| Compound | Space group | System | Functional | Remark | Result |
|---|---|---|---|---|---|
| monoclinic CaNi5Se6 | C2/m | - | DFT (r2SCAN) | - | DOS within ~0.4 eV of E_F 0.531 states/eV per atom |
| tetragonal Fe7Pd9 | I4/mmm | ε_biax = -0.5% in the (110) plane | DFT-PBEsol | not the ground state | DOS within ~0.4 eV of E_F 1.493 states/eV per atom; spin polarization near the Fermi level -12.87 %; max. atomic spin moment m_s 2.961 Bohr magnetons; strain energy E_s 0.555 meV atom⁻¹; mean in-plane stress (negative in compression) -1.543 GPa |
| rhombohedral RuCo2Ni2Si10 | R3m | ε_[0001] = +2.4%, uniaxial | DFT (r2SCAN) | - | DOS within ~0.4 eV of E_F 0.245 states/eV per atom; strain energy E_s 5.735 meV atom⁻¹; uniaxial stress (tension positive) 6.094 GPa |
| orthorhombic Ir3RuO8 | Immm | - | TM | - | DOS within ~0.4 eV of E_F 0.472 states/eV per atom |
| SbAs | C2/c | - | rev-vdW-DF2 | doubtful: the cells may differ in a second way, such as a distortion that only some of them made, so their differences needn't come from the stated change | DOS within ~0.4 eV of E_F 0.194 states/eV per atom; relative energy vs. Imm2 ordering 28.43 meV atom⁻¹ |
| Ga5AlN4Sb2 | P3m1 | - | DFT (r2SCAN) | - | DOS within ~0.4 eV of E_F 0.180 states/eV per atom |
| tetragonal AgCrTeF2 | P4/mmm | ↑↑↓ spin order | WC | - | DOS within ~0.4 eV of E_F 0.302 states/eV per atom; spin polarization near the Fermi level 14.70 %; max. atomic spin moment m_s 2.877 Bohr magnetons |
| trigonal Ba3Ta2CrO9 | P-3m1 | uniaxial ε_[0001] = +2%, ε_⊥ = 0 | DFT-PBEsol | - | DOS within ~0.4 eV of E_F 0.144 states/eV per atom; spin polarization near the Fermi level -70.38 %; max. atomic spin moment m_s 2.074 Bohr magnetons; strain energy E_s 4.838 meV atom⁻¹; uniaxial stress (tension positive) 5.845 GPa |
| trigonal Ru5Pt2Si2Ge2 | P3m1 | at 20 gigapascals | DFT (LDA) | - | DOS within ~0.4 eV of E_F 0.626 states/eV per atom |
| In2Al2SeS3 | C2/m | C2/m order with 40% unlike pairs | DFT (r2SCAN) | - | DOS within ~0.4 eV of E_F 0.065 states/eV per atom; total energy minus that of the Cm configuration in which 40% of pairs are unlike 0.022 meV atom⁻¹ |
| Sc3TeS2 | P-3m1 | - | r2SCAN+rVV10 | - | DOS within ~0.4 eV of E_F 0.566 states/eV per atom |
| Ni2Au4Cu3Sn3 | P3m1 | - | DFT-PBEsol | doubtful: the cells may differ in a second way, such as a distortion that only some of them made, so their differences needn't come from the stated change | DOS within ~0.4 eV of E_F 0.439 states/eV per atom |